First-principles data

the gas-phase reaction CH3CHCO → CH2CHCO + H; ωB97M(2)//PBE0-D3(BJ) (remark: not checked against measurements); enthalpy of reaction at 298 K 378.1 kJ mol⁻¹
Gd-doped wurtzite AlN with Gd on 33.3% of cation sites, (0001) film, +2% biaxial strain, Al32Gd16N48 SQS cell, homogeneous polarization switching via the h-BN-like structure; HSE06 on r2SCAN+rVV10 geometries (remark: 4f levels left out); computed energy gap (at the transition state) 2.44 eV
Os2Al3-type Ru2Al3(110) / 3.2 O atoms nm⁻² / Os2Al3-type Ru2Al3(110), layers listed bottom to top, close-packed directions aligned; r2SCAN (remark: an idealized interface); Bader charge transfer per unit area, O (positive when the O donates electrons) -5.6 e/nm²
m-Hf0.5Zr0.5O2 (100) slab in vacuum (P21/c, 6 cation layers), interleaved Hf and Zr planes, top and bottom surfaces each with 3 H2O adsorbed per 27 Å² cell; HSE06 on r2SCAN+rVV10 geometries (remark: this method missed its lab check; some molecules are loosely bound and turn easily; sensitive to the arrangement of H; the k-mesh can miss a band edge); bulk-referenced ionization potential (average of the two surfaces) 7.30 eV
clean tungsten (110) surface, reaction Ru(EtCp)2 → C14H17Ru* + H* (by C-H scission; Ru(EtCp)2 = bis(ethylcyclopentadienyl)ruthenium) at a full inhibitor layer of 3-hexyne (bound by hexyne → C6H9* + ½ H2; 3.4 per nm²), 1.48 nm² periodic slab, gas held at 10 Pa; transition-state theory on r2SCAN+rVV10 (remark: not checked against measurements; an unconfirmed saddle; with estimated vibrations); Arrhenius activation energy for reaction from the adsorbed state (250 °C) 1.62 eV; log10(A / s⁻¹) for the reaction from the adsorbed state at 250 °C 12.6; base-10 logarithm of the unimolecular rate constant from the adsorbed state in s⁻¹ at 250 °C -3.0; log10 of the rate constant of the reverse reaction in s⁻¹ at 250 °C 7.5; decadic logarithm of the reaction probability per incident molecule at 250 °C -15.0
aqueous cleavage of the Si-O bond of Si(CH=CH2)(OH)2-OSiH3 (a cluster model of a low-k film or a silane's monolayer) by water (helped by H3PO4), associative pathway, 3 additional explicit waters, etchant concentration 1 mol/L; LC-ωPBE-D3(BJ)/SMD//B3LYP-D4 (remark: this method missed its lab check); Gibbs free energy barrier at 25 °C (largest rise from the reactants or any preceding minimum) 84.6 kJ mol⁻¹; log₁₀(k_TST/s⁻¹) per bond (25 °C, [etchant] = 1 M) -2.0
gas-phase dissociative electron attachment e⁻ + nBu → CH3CH2CH2CH + H⁻, parent molecule: butyl radical; CCSD(T)//ωB97X-D3(BJ) (remark: not checked against measurements; a ground state's spin is unsure); thermodynamic threshold (T = 0 K) 3.86 eV
alpha-Ga2O3 in R-3c, Sb on Ga's site, neutral; HSE06; distance between Sb and its 3 nearest O neighbours 2.16 Å; harmonic antimony–oxygen stretch constant for the 3 closest oxygen atoms 4.1 eV/Å²; antimony–oxygen separation for the 4th to 6th closest neighbouring oxygen atoms 2.24 Å; bond-stretching force constant k between Sb and its 4th through 6th closest O atoms 1.8 eV/Å²
baddeleyite-type hafnium oxide, silicon replacing hafnium complexed with carbon replacing oxygen (Si_Hf–C_O), charge +2, on the O site with 3 Hf at 2.04 to 2.14 Å, atom: Hf with 6 O at 2.04 to 2.27 Å and 1 C at 2.41 Å, 2.2 Å from the defect; r2SCAN ΔSCF (remark: such values missed their lab check, which had only other elements; the frozen core may make Hf's shifts 10 to 20% too large); Hf 4f core-level shift relative to the perfect crystal 0.05 eV; initial-state contribution to the Hf 4f core-level shift relative to the perfect crystal 0.23 eV; final-state contribution to the Hf 4f core-level shift relative to the perfect crystal -0.18 eV
Mo (molybdenum) in #229, S_i migration, at the highest-energy saddle point for 3D diffusion, S coordinated by 6 Mo; r2SCAN; net Bader charge of sulfur -1.12 e; V_Bader(S) 13.4 Å3
3C-silicon carbide, molybdenum replacing silicon (Mo_Si), ground-state structure at each charge state q; DD-r2SCAN (remark: not checked against measurements); (2+/+) CTL above the VBM 0.72 eV; pressure dependence of the (+2/+1) level above E_V, d(E_T − E_V)/dP 6 meV/GPa; linear pressure coefficient of E_CBM − ε(+2/+1) -8 meV/GPa
polar Pca2₁ Hf0.5Zr0.5O2 containing Sc on 6.25% of cation sites together with compensating O-site vacancies on 1.56% of O sites, -2% biaxial strain relative to the polar phase's (001) plane, lowest-energy orientation for this phase, one Hf15Zr15Sc2O63 SQS cell; r2SCAN+rVV10 (remark: not checked against measurements); shortest edge length of the pseudo-cubic unit cell 4.939 Å; pseudocubic lattice parameter b_pc, with a_pc ≤ b_pc ≤ c_pc 5.136 Å; longest pseudocubic lattice parameter 5.265 Å
B-doped wurtzite Al0.67Sc0.33N with B on 8.33% of cation sites, (0001) film, 0% biaxial strain, Al28Sc16B4N48 SQS cell, homogeneous polarization switching via the h-BN-like structure; HSE06 on r2SCAN+rVV10 geometries; computed energy gap (at the transition state) 2.61 eV
corundum (alumina), aluminum-site vacancy complexed with fluorine replacing oxygen (V_Al–F_O), ground-state structure at each charge state q; HSE06 (remark: the supercell may bias an open shell's anisotropy; not checked against measurements); change in defect formation energy at -1.5% volumetric strain under hydrostatic deformation, charge state 0 89 meV; change in defect formation energy at +1.5% volumetric strain under hydrostatic deformation, charge state 0 -102 meV; strain-induced shift in formation energy under -2% in-plane biaxial strain on (001), charge state q = 0 59 meV; strain-induced shift in formation energy under +2% in-plane biaxial strain on (001), charge state q = 0 -201 meV; change in defect formation energy at -1% strain under uniaxial stress along [100] for charge state 0, most favorable orientation -1 meV; change in defect formation energy at +1% strain under uniaxial stress along [100] for charge state 0, most favorable orientation -46 meV
InGaZnO4 (amorphous), Ga atom (neighbours O at 1.79, 1.84, 1.87 and 1.92 Å; nearest metal Ga at 3.16 Å; 2.33 Å from the defect) at interstitial H (charge +1; as a hydroxyl; nearest metals Ga at 2.3 Å, In at 2.7 Å, In at 2.8 Å, Ga at 2.8 Å and In at 3.0 Å); r2SCAN (remark: such values missed their lab check; a learned potential made the glass; the sign means little, as η is near 1); C_Q(⁷¹Ga) -17.3 MHz; asymmetry parameter η of the electric field gradient tensor 0.98
c-silicon, zinc on a lattice site complexed with carbon on a lattice site (Zn_Si–C_Si), charge -2, C3v symmetry, local vibrational mode: the only one, 2-fold degenerate; RPBE at r2SCAN's lattice; vibrational wavenumber in the harmonic approximation using a cell with 64 sites and a single k point 668 cm^-1